HSE06 predicts that Pd replacing Au in monoclinic Hf₄Pt₃Au in Pm (1 out of 4) (remark: doubtful: it includes the strain energy of another functional's geometry) has a substitution energy of -0.55 eV. PET-OMAD-S (machine-learned potential) gives Zr substituting for Sc (next to 4 Ag and 6 Ga) in Sc2AgGa2 in C2/m (1 in 12) a substitution energy of 0.19 eV. N12 gives Cd replacing In (11-fold site) in trigonal Cu₂In₃ in P-3m1 (1 out of 18) (remark: doubtful: it includes the strain energy of another functional's geometry) a substitution energy of -0.15 eV. r2SCAN predicts that Pt replacing Rh in tetragonal MnRh₂S₄ in I4₁/amd (1 out of 8) has a substitution energy of 1.06 eV. r2SCAN predicts that P replacing Se (site 1 of 3) in trigonal Hg₅ZnS₃Se₃ in P3m1 (1 out of 9) has a substitution energy of 1.27 eV. PBEsol gives Ge replacing As in hexagonal Al₂PAs in P-6m2 (1 out of 9) a substitution energy of 1.00 eV. r²SCAN+D3(BJ) gives Y replacing Zr (site 1 of 3) in trigonal Zr₃SSe₅ in P3m1 (1 out of 12) (remark: doubtful) a substitution energy of 0.03 eV. r²SCAN+SOC gives Zn replacing Mo in rhombohedral MoAl₅ in R-3c (1 out of 8) a substitution energy of 2.98 eV. AM05 gives Ir replacing Rh in cubic V₆RhPt in Pm-3 (1 out of 4) (remark: doubtful: it includes the strain energy of another functional's geometry) a substitution energy of -0.68 eV. SevenNet-l3i5 (machine-learned potential) predicts that Tl replacing Cd in tetragonal CdZnSi₂As₄ in I-4 (1 out of 5) has a substitution energy of 0.57 eV. r²SCAN+D3(BJ) gives Cl substituting for F (site 5 of 6) in AuAs2F12 in P-1 (1 in 24) (remark: doubtful) a substitution energy of 1.33 eV. vdW-DF2 gives Au replacing Pd (site 3 of 3) in tetragonal Sr₂Pd₄Ge₃Si in P-4m2 (1 out of 16) (remark: doubtful: it includes the strain energy of another functional's geometry) a substitution energy of 0.49 eV. PBEsol predicts that Cu substituting for Pd in Sr2PdNiAs4 in Pm (1 in 4) has a substitution energy of 0.79 eV. r²SCAN-L predicts that Zn replacing Al (next to 8 Al, 2 Nb, 1 Ta and 1 W) in orthorhombic TaNbWAl₉ in Fmm2 (1 out of 27) (remark: doubtful: it includes the strain energy of another functional's geometry) has a substitution energy of -0.10 eV. r²SCAN+rVV10 predicts that Ru replacing vanadium in kagome-staircase nickel orthovanadate (1 out of 4) has a substitution energy of 6.63 eV. vdW-DF predicts that I replacing Te in chalcopyrite silver indium ditelluride (1 out of 16) (remark: doubtful: it includes the strain energy of another functional's geometry) has a substitution energy of -0.20 eV. OFR2 predicts that In replacing Au (site 2 of 3) in orthorhombic Ba₂Au₄Ga₃Sn in C222 (1 out of 12) (remark: doubtful: it includes the strain energy of another functional's geometry) has a substitution energy of 0.35 eV. r²SCAN+SOC predicts that Cd replacing Ru (site 1 of 3) in hexagonal Ru₇B₃ in P6₃mc (1 out of 28) (remark: doubtful: it includes the strain energy of another functional's geometry) has a substitution energy of 1.51 eV. r²SCAN+SOC predicts that Cd replacing Sn in trigonal Sc₆PtSn₂ in P31m (1 out of 12) (remark: doubtful: it includes the strain energy of another functional's geometry) has a substitution energy of 1.27 eV. MACE-MPA-0 (machine-learned potential) predicts that Li replacing Be in rhombohedral K₂SrBe₂F₈ in R-3m (1 out of 8) has a substitution energy of 2.76 eV. PBEsol gives Zr replacing Nb (site 2 of 2) in rhombohedral Ta₂Nb₂TiC₅ in R3m (1 out of 8) a substitution energy of -0.49 eV. PET-OMat-S (machine-learned potential) gives Pt replacing Au (site 1 of 3) in tetragonal La₂Au₄Al₃Si in P-4m2 (1 out of 16) a substitution energy of -0.71 eV. PET-OMat-S (machine-learned potential) predicts that Fe replacing Cu (site 1 of 2) in luzonite Cu₃AsS₄ (1 out of 12) has a substitution energy of 0.14 eV. SevenNet-l3i5 (machine-learned potential) predicts that P replacing N in trigonal Hf₆NO in P-31c (1 out of 4) has a substitution energy of 1.88 eV.